DFT results

Formula  System  Method  Mean bond length of Hf [Å]
wurtzite-structure ZnO with 4.17% cation-site occupancy by hafnium and 4.17% charge-compensating metal-site vacancies  0 GPa, Zn44Hf2O48 quasirandom supercell, single configuration  r2SCAN+rVV10  1.973